Computed values

We ran r2SCAN+rVV10 with HSE06 band edges on S on F's site in SrBiS2F (P4/nmm) (remark: By its imaginary polar vibration the perfect crystal would distort at 0 K, and these numbers are for the undistorted form) and found that its full width at half maximum of the emission band at 300 K for hole capture at charge -1 is 0.42 eV. We ran r2SCAN with HSE06 band edges on Mn on Ti's site in BaTi5O11 (P21/c) (site 4e at 0.49 0.17 0.07) and found that its full width at half maximum of the emission band at 300 K for hole capture at charge -1 is 0.70 eV. We ran r2SCAN+rVV10 with HSE06 band edges on Snᵢ in I₄O₁₂Sn (P1̄, no. 2) (remark: further charges may be stable) and found that its full width at half maximum of the emission band at 300 K for hole capture at charge +3 is 0.61 eV. We ran r2SCAN with HSE06 band edges on W_Ta in F₇SrTa (P2₁/m, no. 11) (remark: Its formation energy is below zero at every Fermi level, so either the crystal takes up this defect in bulk, or a competing phase that would limit it isn't listed) and found that its full width at half maximum of the emission band at 300 K for hole capture at charge 0 is 0.76 eV. When Vac_O in Ca₄NiO₆ (R3̄c, no. 167) is calculated with r2SCAN with HSE06 band edges, the full width at half maximum of the emission band at 300 K for hole capture at charge 0 is 0.53 eV. We ran r2SCAN with HSE06 band edges on Bi on Ba's site in Ba2BiTaO6 (C2/m) (remark: further charges may be stable; The perfect crystal gains by a distortion that a defect or a carrier set off in another calculation, so it is probably unstable at 0 K, and these numbers are for the undistorted form) and found that its spectral width of the emission at T = 300 K (e⁻ capture, initial q = -2) is 0.54 eV. We ran r2SCAN with HSE06 band edges on W on Y's site in Y6WO12 (R-3) and found that its full width at half maximum of the emission band at 300 K for hole capture at charge +2 is 0.69 eV. When Vac_Nd in NdO₆Sr₂Ta (P2₁/c, no. 14) is calculated with r2SCAN with HSE06 band edges, the spectral width of the emission at T = 300 K (e⁻ capture, initial q = -2) is 0.70 eV. We ran r2SCAN with HSE06 band edges on Nb_Zr in CaGeO₅Zr (P1̄, no. 2) (site 1a at 0 0 0) and found that its full width at half maximum of the emission band at 300 K for hole capture at charge 0 is 0.72 eV. When Sc_Mg in Mg₂N₃P (Cmc2₁, no. 36) is calculated with r2SCAN with HSE06 band edges, the full width at half maximum of the emission band at 300 K for hole capture at charge 0 is 0.63 eV. We ran r2SCAN with HSE06 band edges on W on Ta's site in MgTa2O6 (P42/mnm) and found that its full width at half maximum of the emission band at 300 K for hole capture at charge 0 is 0.74 eV. We ran r2SCAN with HSE06 band edges on Mn on Hf's site in Mg2HfO4 (C2/m) (remark: further charges may be stable) and found that its full width at half maximum of the emission band at 300 K for hole capture at charge -1 is 0.70 eV. When Vac_La in LaO₉Sb₃ (Cmcm, no. 63) is calculated with r2SCAN with HSE06 band edges, the spectral width of the emission at T = 300 K (e⁻ capture, initial q = -2) is 0.71 eV. We ran r2SCAN with HSE06 band edges on Co_In in CaFe2O4-type In₂O₄Sr (site 4c at 0.08 0.25 0.89) (remark: further charges may be stable) and found that its full width at half maximum of the emission band at 300 K for hole capture at charge 0 is 0.48 eV. When W_La in triclinic La₂O₉W₂ (site 2i at 0.12 0.41 0.27) is calculated with r2SCAN with HSE06 band edges, the full width at half maximum of the emission band at 300 K for hole capture at charge +2 is 0.71 eV. When substitutional vanadium on the Ti site in Al₄O₈Ti (C2/m, no. 12) is calculated with r2SCAN with HSE06 band edges, the full width at half maximum of the emission band at 300 K for hole capture at charge 0 is 0.70 eV. We ran r2SCAN with HSE06 band edges on W_Ta in monoclinic InO₄Ta and found that its full width at half maximum of the emission band at 300 K for hole capture at charge 0 is 0.66 eV.